First-principles data

- BaPt3Au2 (space group P6/mmm), (10-10) surface, ending in half a plane of BaPt over Au: r²SCAN specific surface energy 1.2 J m⁻²